We ran PBEsol on rescaled r2SCAN geometries on S trapped at a vacancy of Ta in tantalum(III) nitride in P-62m (energetically most favorable Ta site, S adjacent to 1 Ta and 3 N, including the cost of creating the vacancy, H2S as S source with H2 as by-product, elemental Ta reference) (remark: not checked against measurements) and found that its solution energy without ZPE correction is 5.13 eV and its ZPE-corrected solution energy (ZPE from r2SCAN) is 5.04 eV.